Simulation summary

Within rVV10, a two-dimensional structure of Hf₂TiSnS₈ (C2/m, no. 12) (1L) is found to have a conduction band minimum below the vacuum level of 5.92 eV.